Task: estimate the DFT (r2SCAN) result for CaMg2P2 in P-3m1, no. 164.
Answer: ρ_calc 2.32 g/cm3, E_compound − E_competing phases -109 meV/atom and atomisation energy per atom 3.60 eV atom⁻¹

Q: What does r2SCAN+rVV10 give for TiSe3 in P21/m (no spin)?
A: The ΔHf is -0.97 eV atom⁻¹.

Q: What does DFT (r2SCAN) give for TaMoCrC in P4/nmm, no. 129?
A: The ΔHf is -0.33 eV atom⁻¹.

Q: What does r2SCANh give for Cs3NaGa4Te6 in C2/m, no. 12?
A: The mean atomic volume is 36.5 Å³ per atom.

Task: estimate the DFT (r2SCAN) result for Fe3SeS2 in P-62m.
Answer: ρ_calc 5.41 g/cm3, E_compound − E_competing phases 81 meV/atom and atomisation energy per atom 4.16 eV atom⁻¹

Q: What does r2SCAN+U+rVV10 give for CoTa2O7 in C2/m, no. 12?
A: The mean atomic volume is 12.5 Å³ per atom.

Q: What does DFT (r2SCAN) give for the (101) surface of Sr2ScCrAsO3 in P4/nmm?
A: The WF is 3.20 eV.

Task: estimate the DFT (r2SCAN) result for MgZnMo2N4 in Pm, no. 6.
Answer: B0 267 GPa